First-principles data

## In$_2$Si$_2$O$_7$ (indium disilicate) (C2/m, no. 12)
PBE results
mean Si–neighbor distance (5 nearest neighbors): 1.879 Å